Calculated properties

1. amorphous In2O3, O atom (bonded to 4 In at 2.05 to 2.30 Å), melt-quench model no. 1, without defects: LAK on r2SCAN geometries (remark: such values missed their lab check; a learned potential made the glass) quadrupole coupling C_Q of ¹⁷O 2.07 MHz
2. InCu2La2 (P4/mbm), r2SCAN lattice parameters and atomic positions: r2SCAN + SOC + Boltzmann transport with a constant relaxation time (remark: the same calculation in r2SCAN missed its lab check on Hall coefficients for a constant mean free path; the mean Hall coefficient's sign depends on the scattering that is assumed) ordinary weak-field Hall coefficient at 295 K (negative if electron-like) (field along a) -1.44 ×10⁻¹⁰ m³/C, ordinary weak-field Hall coefficient at 295 K (negative if electron-like) (field along c) 0.724 ×10⁻¹⁰ m³/C, ordinary weak-field Hall coefficient at 295 K (negative if electron-like) (averaged over directions) -0.716 ×10⁻¹⁰ m³/C